PET-OMat-S (machine-learned potential) predicts that a neutral Sc vacancy defect (site 2 of 3) in In₂Sc₃YN₆ in C2 (vs. pure elements, 36 atoms/cell) has a defect formation enthalpy ΔHf of 8.45 eV.
PBEsol gives a neutral Al vacancy in In2GaAlP4 in Pc (32-atom cell, from the pure elements) (remark: doubtful: a label or description may not fit the structure that was computed) a defect formation enthalpy ΔHf of 3.44 eV.
BEEF-vdW predicts that a neutral Ge vacancy defect (site 5 of 8) in SnGe₈C in Cm (vs. pure elements, 30 atoms/cell) (remark: doubtful: it includes the strain energy of another functional's geometry) has a defect formation enthalpy ΔHf of -0.72 eV.
r2SCAN gives a neutral Cs vacancy defect in Cs₂TeCl₄Br₂ in I4/mmm (vs. pure elements, 36 atoms/cell) a defect formation enthalpy ΔHf of 5.21 eV.
HSE06 gives Cd₂SnCaO₄ in Pmm2 a volume per atom of 18.2 A^3/atom.
PBEsol+DMFT predicts that a Sr atom occupying a Ba lattice site in RuLaMgBaO₆ in I4̄ (site fraction 1/4) (remark: not the ground state) has a largest long-lived d-shell local moment in the paramagnetic state of 2.328 μB and a highest instantaneous on-site magnetic moment of the d electrons of 2.647 μB.
r2SCAN gives ordered SrAg₂Sb₀.₅As₁.₅ in C222 a density of states within about 0.4 eV of the Fermi energy of 0.236 states/eV per atom.
r2SCAN+rVV10 predicts that orthorhombic MnCsO₄(0 0 1) surface (11.9 Å thick) has a surface energy per unit area of 0.21 J/m².
HSE06 gives the (100) surface of Au3Ag5 in I-4m2 (6.1 Å film) (remark: doubtful: it includes the strain energy of another functional's geometry) a surface energy per unit area of 0.92 J/m².
BEEF-vdW predicts that La3Y3ScSe8 in R-3m has a density of states within about 0.4 eV of the Fermi energy of 0.589 states/eV per atom.
PBEsol gives ordered Hf₀.₈Ti₀.₂N(1 0 0) surface in I4/m (3.5 Å thick) an E_vac − EF of 2.92 eV.
r2SCAN predicts that CsCl-type CdTm(1 1 0) surface (5.2 Å thick) has a magnetic moment of 0.77 μ_B/atom.
DD-RSH-CAM predicts that neutral Se on the Ru site in RuSeTe in P2₁3 (24-atom host supercell) has a computed largest energy gap near the Fermi level of 0.257 eV and a computed HOMO-LUMO gap of 0.072 eV.
r2SCAN+SOC predicts that Pb substituting for Sn (8-fold site) in In5Ga2Sn4 in C2/m (1 in 12) (remark: doubtful: it includes the strain energy of another functional's geometry) has a substitution energy E_sub of -0.09 eV.
HSE06 gives K₆AsBi in P6̄m2 a computed bandgap of 0.53 eV.
optPBE-vdW gives RuN₂(0 0 1) surface in Pnnm (4.0 Å thick) a density of states within about 0.2 eV of the Fermi energy of 0.588 states/eV per atom.
SG4 gives Sr2Al3 in Cmcm a computed bandgap of 0.00 eV.
r2SCAN+rVV10 gives neutral Rh on the In site in Sn₂In₃RhSc₃ in P31m (27-atom host supercell) a density of states within about 0.4 eV of the Fermi energy of 0.388 states/eV per atom.
PBEsol+DMFT gives Ti2TaSi5Ge in P1 a largest long-lived d-shell local moment in the paramagnetic state of 0.077 μB, a highest instantaneous on-site magnetic moment of the d electrons of 1.632 μB and a quasiparticle mass enhancement 1/Z of 1.071.
BEEF-vdW predicts that neutral Mn on the La site in MnLaGe in P4/nmm (vs. pure elements, 24 atoms/cell) (remark: doubtful: it includes the strain energy of another functional's geometry) has a defect formation enthalpy ΔHf of 1.39 eV.
PBEsol gives CuScCa₂O₆ in Fm3̄m an E_f of -2.10 eV per atom.
r2SCAN gives Rh₂ScSi in I4/mmm a density of states within about 0.4 eV of the Fermi energy of 0.311 states/eV per atom.
PET-MAD-S 1.6 (machine-learned potential) predicts that neutral Al on the S site in AlZr₃S in Cmcm (vs. pure elements, 30 atoms/cell) has a defect formation enthalpy ΔHf of 4.96 eV.
r2SCAN gives VMgO₃ in Cmcm an effective mass of electrons of 2.34 m0.